First-principles data

## bare Mo(110), surface Mo atom (bonded to 10 Mo, and to Cl of the adsorbate; level with the adsorbate-free surface's top heavy atom; one of 7 alike) beside reacted NbCl5 (split into Cl2Nb (on Mo) and 3 × Cl (on Mo)), coverage 0.89 per nm²
r²SCAN on r²SCAN+rVV10 geometries results
remark: other products may be lower
Bader charge of Mo (ground state): 0.14 e
Bader charge of Mo (with the core hole, counting its charge): -0.29 e
range of the initial-state Mo 3d5/2 shifts over the like atoms (highest less lowest): 0.12 eV